DFT results

Within our DFT code (r2SCAN), InSe containing 10^17.45 Zn atoms/cm³, grown at 650 °C and anion richness 1 (0 = anion-poor, 1 = anion-rich) is found to have a log₁₀ of the valence-band hole concentration in cm⁻³ of 17.21, a log10 of the solubility limit in cm⁻³ of 17.43 and a chemical-potential supersaturation of 0.00456 eV. Within VASP (PBEsol with hybrid band edges), WSe<sub>2</sub> containing 10^20.6 Nb atoms/cm³, grown at 1100 °C and anion richness 0.7 (0 = anion-poor, 1 = anion-rich) is found to have a log₁₀ of the valence-band hole concentration in cm⁻³ of 20.60, an acceptor binding energy of 0.139 eV and a chemical-potential supersaturation of -0.171 eV. Within HSE (25% exact exchange in Si, 33% in Ge) defect energies with mass action, gallium-doped germanium grown at 900 °C with a dopant concentration of 10^20.63 cm⁻³ is found to have a log₁₀ of the valence-band hole concentration in cm⁻³ of 20.63 and a log10 of the solubility limit in cm⁻³ of 20.72. 4H-SiC, doped with 10^17.8 cm⁻³ Al, grown at 1600 °C with anion share 1 was studied in VASP (PBEsol), where its log₁₀ of the valence-band hole concentration in cm⁻³ equals 17.31, its log10(compensating charge concentration [cm^-3]) equals 12.22 and its chemical-potential supersaturation equals -1.31 eV. BAs containing 10^18 Be atoms/cm³, grown at 900 °C and anion richness 1 (0 = anion-poor, 1 = anion-rich) was studied in VASP (PBEsol), where its log₁₀ of the valence-band hole concentration in cm⁻³ equals 17.86, its acceptor binding energy equals 0.0454 eV, its log10 of the solubility limit in cm⁻³ equals 19.87 and its chemical-potential supersaturation equals -0.692 eV. GaSb containing 10^19.6 Zn atoms/cm³, grown at 600 °C and anion richness 0.5 (0 = anion-poor, 1 = anion-rich) was studied in VASP (PBEsol with hybrid band edges), where its log₁₀ of the valence-band hole concentration in cm⁻³ equals 19.60, its acceptor binding energy equals 0.0107 eV, its log10(compensating charge concentration [cm^-3]) equals 15.84 and its chemical-potential supersaturation equals -0.296 eV. CuI with 20% CuBr, doped with 10^16 cm⁻³ Li, grown at 270 °C with anion share 1 was studied in HSE (33% exact exchange) defect energies in mass action, where its log₁₀ of the valence-band hole concentration in cm⁻³ equals 20.60 and its log10(compensating charge concentration [cm^-3]) equals 12.02. SnSe containing 10^18.63 Na atoms/cm³, grown at 300 °C and anion richness 1 (0 = anion-poor, 1 = anion-rich) was studied in our DFT code (r2SCAN), where its log₁₀ of the valence-band hole concentration in cm⁻³ equals 19.39 and its chemical-potential supersaturation equals -0.235 eV. SnS containing 10^20.3 Na atoms/cm³, grown at 700 °C and anion richness 1 (0 = anion-poor, 1 = anion-rich) was studied in HSE (33% exact exchange) defect energies in mass action, where its log₁₀ of the valence-band hole concentration in cm⁻³ equals 20.30 and its chemical-potential supersaturation equals 0.0373 eV. 580 °C-grown Si_(1−x)Ge_x:In (x = 5%, In concentration 10^16.1 cm⁻³) was studied in HSE with exchange set by host (25% Si, 33% Ge), where its log₁₀ of the valence-band hole concentration in cm⁻³ equals 16.01 and its acceptor binding energy equals 0.126 eV. Within VASP (PBEsol), nitrogen-doped ZnTe with a dopant concentration of 10^17.5 cm⁻³, annealed at 450 °C after growth at 500 °C, an anion share of 0 and a hydrogen partial pressure of 10^−1 bar is found to have a log₁₀ of the valence-band hole concentration in cm⁻³ of 17.42 and a chemical-potential supersaturation of 0.00102 eV. CuI containing 10^16 Zn atoms/cm³, grown at 350 °C and anion richness 0.7 (0 = anion-poor, 1 = anion-rich) was studied in VASP (PBEsol with hybrid band edges), where its log₁₀ of the valence-band hole concentration in cm⁻³ equals 19.07 and its acceptor binding energy equals 0.150 eV. Within VASP (PBEsol), WS<sub>2</sub> containing 10^19.47 Ta atoms/cm³, grown at 650 °C and anion richness 0.6 (0 = anion-poor, 1 = anion-rich) is found to have a log₁₀ of the valence-band hole concentration in cm⁻³ of 18.95, an acceptor binding energy of 0.110 eV, a log10 of the solubility limit in cm⁻³ of 20.71 and a chemical-potential supersaturation of -0.644 eV. niobium-doped WS<sub>2</sub> containing 10 mol% MoS<sub>2</sub>, with a dopant concentration of 10^20.55 cm⁻³, after growth in 10^−2 bar of hydrogen at 1100 °C and anion share 0.85 followed by annealing at 500 °C was studied in VASP (PBEsol) (remark: hydrogen from H2 or its compound with the anion, whichever gives it the lower chemical potential), where its log₁₀ of the valence-band hole concentration in cm⁻³ equals 20.55, its log10 of the solubility limit in cm⁻³ equals 20.95 and its chemical-potential supersaturation equals -0.317 eV. Si, doped with 10^19.78 cm⁻³ Ga, grown at 1000 °C was studied in our DFT code (r2SCAN), where its log₁₀ of the valence-band hole concentration in cm⁻³ equals 19.78. beryllium-doped GaP containing 24 mol% GaAs, with a dopant concentration of 10^17.25 cm⁻³, after growth in 10^−1 bar of hydrogen at 800 °C and anion share 0.22 followed by annealing at 550 °C was studied in VASP (PBEsol with hybrid band edges), where its log₁₀ of the valence-band hole concentration in cm⁻³ equals 17.22, its acceptor binding energy equals 0.0347 eV and its chemical-potential supersaturation equals -0.834 eV.